LDA gives BaSrCdP₂ (space group Cmc2₁) a harmonic average of the effective mass of holes over crystal directions of 0.304 m_0.

LDA predicts that C₃H₉ClSi (space group P2₁/m) (+1.8% [001]/[010] shear strain) (remark: doubtful) has a harmonic average of the effective mass of holes over crystal directions of 2.041 m_0.

r²SCAN predicts that Fr₂NiH₄ (space group I4/mmm) (remark: doubtful) has a harmonic average of the effective mass of holes over crystal directions of 7.236 m_0.

SCAN gives Sb₂SeO₆ (space group Ccce) a harmonic average of the effective mass of holes over crystal directions of 1.334 m_0 and a median optical excitation energy of 6.175 eV.

rev-vdW-DF2 gives gamma-GaSe (space group R3m) (+0.5% uniaxial strain along [11-20]) a harmonic average of the effective mass of holes over crystal directions of 0.180 m_0, an energy relative to the unstrained structure of 0.127 meV atom⁻¹ and an applied uniaxial stress (σ > 0 for tension) of 0.404 GPa. Experimentally, GaSe (phase not stated) has a hole mass of 0.5 m_e (density-of-states, approximate value, p-type, Hall constant).

SCAN gives Si2CO6 (space group C222) (remark: doubtful) a harmonic average of the effective mass of holes over crystal directions of 2.463 m_0.

r²SCAN predicts that Sn₅Ge₃O₈ (space group P4mm) (under biaxial strain of +0.75% in the (001) plane) has a harmonic average of the effective mass of holes over crystal directions of 3.359 m_0.

rVV10 gives InGaSSe (space group R3m) (under biaxial strain of -0.8% in the (0001) plane) (remark: doubtful: the gap is so narrow that the bands may be inverted) a harmonic average of the effective mass of holes over crystal directions of 0.123 m_0.

rev-vdW-DF2 gives C₅N₄ (space group R3c) (remark: doubtful) a harmonic average of the effective mass of holes over crystal directions of 3.070 m_0.

GGA-PBEsol predicts that C₃H₁₂GaN (space group R3m) has a harmonic average of the effective mass of holes over crystal directions of 1.832 m_0.

rSCAN predicts that Ba₂BiSb₃Se₈ (space group Cm) has a harmonic average of the effective mass of holes over crystal directions of 0.587 m_0.

GGA-PBEsol predicts that sodium lanthanum titanate (NaLaTi₂O₆) (space group P4/mmm) (fixed NaLaSn₂O₆ cell) (remark: doubtful) has a harmonic average of the effective mass of holes over crystal directions of 1.533 m_0.